Calculated properties

Formula & Symmetry & System & Method & Result & measured \\
\hline
Y2In2Se & R-3m & - & TM & average DOS within approximately ±0.2 eV of the Fermi level 0.270 states/eV per atom & - \\
LaCoPoO6 & P312 & - & DFT (r2SCAN) & formation energy -1.8 eV per atom & - \\
MgHg3Te4 & I-42m & - & DFT (r2SCAN) & arithmetic mean of the Voigt and Reuss shear moduli 13.72 GPa; VRH Young's modulus 36.86 GPa; elastic stiffness coefficient c11 49.81 GPa; elastic stiffness coefficient c12 34.07 GPa; elastic stiffness coefficient c13 33.93 GPa & - \\
Mg2Cd2Hg2TeS5 & C2 & -1.5% uniaxial strain along [010] & MACE-MPA-0 (machine-learned potential) & cell volume per atom 27 Å^3/atom & - \\
ZnSbP & I212121 & - & DFT (PBEsol) & formation energy 0.0 eV per atom & - \\
BaIn2 & Imma & +1.5% biaxial strain in the (001) plane & MACE-MPA-0 (machine-learned potential) & cell volume per atom 34 Å^3/atom & - \\
Ir3ZnGa2 & P4/mmm & - & DFT (PBEsol) & room-temperature resistivity 4 uOhm cm & - \\
rhombohedral FeNb3Ti2 & R-3m, #166 & - & DFT (r2SCAN) & crystal density 7.009 g/cm3; mean nearest-neighbour (NN) spacing 2.620 angstrom; cell length a 5.519 angstrom; c lattice constant 11.60 angstrom; mean interatomic distance between niobium and its 12 nearest neighbouring atoms 2.858 angstrom & - \\
trigonal F6LiRu & P312, #149 & - & MACE-MPA-0 (machine-learned potential) & cell volume per atom 13 Å^3/atom & - \\
hexagonal germanium dioxide & - & under biaxial strain of +3% in the (0001) plane & SG4 & calculated Eg^dir 3.479 eV & unstrained GeO2 (hexagonal, quartz type, P3121): band gap 6.6 eV \\
trigonal Se6Ti2Zr & P-3m1, #164 & - & DFT (LDA) & average DOS within approximately ±0.2 eV of the Fermi level 0.288 states/eV per atom & - \\
tetragonal Al4AsN2P & I-42m, #121 & - & hybrid DFT (HSE06) & average DOS within approximately ±0.2 eV of the Fermi level 0.083 states/eV per atom & - \\
tetragonal Al2CuPt & I-4m2, #119 & - & EAM (force field) & bulk elastic modulus 145 GPa & - \\
rhombohedral barium hexafluoroiridate(IV) & R-3m, #166 & (11-20) biaxial strain, ε∥ = +1.5%, ε⊥ = 0 & DFT (PBEsol) & lowest optical phonon frequency at Γ (imaginary shown as negative) 21.41 1/cm & - \\
rhombohedral Pb7S2Se2Te3 & R-3m, #166 & - & DFT (r2SCAN) & cell volume per atom 31 Å^3/atom & - \\
orthorhombic Br2CdCl2Li2 & Cmmm, #65 & - & MS1 & formation energy -1.4 eV per atom & - \\
tetragonal Hf2OTi2 & P4/mmm, #123 & +2% uniaxial strain parallel to [110] & DFT (PBEsol) & average DOS within approximately ±0.2 eV of the Fermi level 0.827 states/eV per atom; strain energy per atom 4.059 meV atom⁻¹; σ (uniaxial, tension positive) 4.368 GPa & - \\
tetragonal Ga3LaZn & I4mm, #107 & - & rVV10 & cell volume per atom 21 Å^3/atom & - \\
stannite-type Cu2GeHgS4 & - & shear strain of +2.25% between the [001] and [110] directions & HSE12s+SOC & calculated Eg^dir 1.438 eV; strain energy per atom 1.286 meV atom⁻¹; τ_shear 0.906 GPa & unstrained Cu2GeHgS4 (high-temperature orthorhombic, Pmn21): band gap 1.6 eV \\
tetragonal Cs2Se4TlV & I-42m, #121 & -1.5% uniaxial strain parallel to [110] & DFT (LDA) & cell volume per atom 32 Å^3/atom & - \\
monoclinic C3GeSi3Sn5 & Cm, #8 & under biaxial strain of +2% in the (010) plane & PBEsol+D3(BJ) & average DOS within approximately ±0.4 eV of the Fermi level 0.137 states/eV per atom & - \\
SrCaAu2Ga2 & P-3m1 & +0.75% uniaxial strain along [1-100] & DFT (PBEsol) & calculated band-gap energy 0.0 eV & - \\
trigonal AsIn4P3 & P3m1, #156 & +1.6% uniaxial strain parallel to [0001] & DFT (r2SCAN) & strain energy per atom 2.407 meV atom⁻¹; σ (uniaxial, tension positive) 1.824 GPa & - \\
trigonal FrLi3S2 & P-3m1, #164 & under biaxial strain of -1% in the (10-10) plane & DFT (r2SCAN) & c lattice constant 6.508 angstrom; crystal density 2.556 g/cm3; mean nearest-neighbour (NN) spacing 2.503 angstrom; minimum first-shell distance around S 2.227 angstrom; longest S–X distance (X = first-shell neighbor) 2.227 angstrom & - \\